Simulation summary

formula  space group  system  functional  remark  result
cubic ScN (scandium nitride)  Fm-3m  decohesion between adjacent (110) planes, cut between atomic planes 1.59 Å apart, with Sc and N outermost on both sides  r2SCAN meta-GGA  on a k-mesh that may miss the band edges  calculated Eg with the two halves rigidly pulled apart by 0.15 Å 0.32 eV; calculated Eg with the two halves rigidly pulled apart by 0.3 Å 0.33 eV; calculated Eg with the two halves rigidly pulled apart by 0.45 Å 0.32 eV; calculated Eg with the two halves rigidly pulled apart by 0.6 Å 0.31 eV; calculated Eg with the two halves rigidly pulled apart by 0.8 Å 0.30 eV; calculated Eg with the two halves rigidly pulled apart by 1.05 Å 0.23 eV
GaN  P63mc  cleavage through a sheet of In on Ga sites in the (10-10) plane, wurtzite structure, 1.51 In per nm² or 1 per 4 primitive cells of the plane, neutral cell, cut between atomic planes 1.84 Å apart, with Ga and N outermost on both sides, with In in the crystal before cleaving  r2SCAN meta-GGA  on a k-mesh that may miss the band edges  calculated bandgap with any defect states taken into account 2.21 eV